Mg2SeSO2 in R3m, #160, superlattice with 1/1 periodicity
functional: DFT-PBEsol
average DOS within approximately ±0.4 eV of the Fermi level: 0.246 states/eV per atom

TaWN2 in P-6m2, #187
functional: DFT-PBEsol
average DOS within approximately ±0.4 eV of the Fermi level: 0.388 states/eV per atom

PtRuNi2Si2Ge2 in P1, #1, superlattice with 2/2 periodicity
functional: revPBE
average DOS within approximately ±0.4 eV of the Fermi level: 0.379 states/eV per atom

CoCuIn in P3m1, #156
functional: DFT-PBE
average DOS within approximately ±0.4 eV of the Fermi level: 0.983 states/eV per atom
spin polarization P close to the Fermi level: -59.79 %
maximum site-projected spin moment: 1.474 μB

Ca3La3Pb2 in R-3m, #166, superlattice with 1/1 periodicity
functional: AM05
average DOS within approximately ±0.4 eV of the Fermi level: 0.860 states/eV per atom

Li2CuHgSb2 in P3m1, 1 + 1 superlattice
functional: PBE+D3(BJ)
average DOS within approximately ±0.4 eV of the Fermi level: 0.280 states/eV per atom
Hill shear modulus: 16.61 GPa
Hill Young's modulus E_H: 45.30 GPa
ω_max(Γ) of the simulation cell: 277.5 cm⁻¹

ZrWSn2Se8 in C2/m, #12
functional: DFT (LDA)
average DOS within approximately ±0.4 eV of the Fermi level: 0.445 states/eV per atom

Ti2MoWCN in Imm2, #44, superlattice with 1/1 periodicity
functional: AM05
average DOS within approximately ±0.4 eV of the Fermi level: 0.694 states/eV per atom

Si3CSn2 in Cm, #8
functional: DFT-PBEsol
average DOS within approximately ±0.4 eV of the Fermi level: 0.388 states/eV per atom

Ni3Sn2Sb2 in Cm, #8
functional: DFT-PBEsol
average DOS within approximately ±0.4 eV of the Fermi level: 0.426 states/eV per atom

Ba2NbTiO6 in P4/mmm, #123
functional: DFT-PBE
average DOS within approximately ±0.4 eV of the Fermi level: 0.203 states/eV per atom

body-centered cubic columbium
functional: PW91
average DOS within approximately ±0.4 eV of the Fermi level: 1.407 states/eV per atom

RuOs in P-3m1, #164, superlattice with 2/2 periodicity
functional: PW91
average DOS within approximately ±0.4 eV of the Fermi level: 0.749 states/eV per atom

Co2Ir2NiCu3 in P2, #3, superlattice with 1/1 periodicity
functional: DFT (r2SCAN)
average DOS within approximately ±0.4 eV of the Fermi level: 0.784 states/eV per atom
spin polarization P close to the Fermi level: -49.68 %
maximum site-projected spin moment: 2.142 μB

Pb4GeCSn2 in P3m1, #156, superlattice with 1/1 periodicity
functional: DFT (r2SCAN)
average DOS within approximately ±0.4 eV of the Fermi level: 0.406 states/eV per atom

TaW3 in R-3m, #166
functional: DFT (r2SCAN)
average DOS within approximately ±0.4 eV of the Fermi level: 0.377 states/eV per atom

Nb3Ir in Pm-3n, #223
functional: DFT-PBE
average DOS within approximately ±0.4 eV of the Fermi level: 0.753 states/eV per atom

Y2Au2SnGe in P3m1, #156, superlattice with 2/2 periodicity
functional: DFT-PBEsol
remark: doubtful
average DOS within approximately ±0.4 eV of the Fermi level: 0.187 states/eV per atom

TaMoS4 in P-6m2, #187
functional: optB88-vdW
remark: doubtful
average DOS within approximately ±0.4 eV of the Fermi level: 0.333 states/eV per atom

Mo6SiGe in Pm-3, #200, superlattice with 1/1 periodicity
functional: DFT-PBEsol
average DOS within approximately ±0.4 eV of the Fermi level: 0.453 states/eV per atom

V2CAs MAX phase
functional: WC
average DOS within approximately ±0.4 eV of the Fermi level: 0.580 states/eV per atom

Ni2GeSi in Pmc2_1, #26
functional: DFT-PBE
average DOS within approximately ±0.4 eV of the Fermi level: 0.301 states/eV per atom

CrFeCN in P3m1, 1 + 1 superlattice
functional: DFT (r2SCAN)
average DOS within approximately ±0.4 eV of the Fermi level: 0.721 states/eV per atom
spin polarization P close to the Fermi level: 14.65 %
maximum site-projected spin moment: 2.052 μB

Ti2PI in P-6m2
functional: revTPSS
average DOS within approximately ±0.4 eV of the Fermi level: 0.554 states/eV per atom